Calculated properties

Calculations on H2O adsorbed on a full inhibitor layer of butanethiol (bound by BuSH + OH* → C4H9S* + H2O; 5.7 per nm²) on native oxide of Co metal (wurtzite CoO(0001) model, 5.7 bridging OH groups per nm²) (1.40 nm² supercell) with r²SCAN+rVV10 (remark: includes a rearrangement of the surface) yield a closest approach of the molecule's O to any surface Co atom of 1.99 Å, a closest approach of the molecule's H to any surface S atom of 2.23 Å and a net Bader charge of the adsorbed molecule of -0.03 e.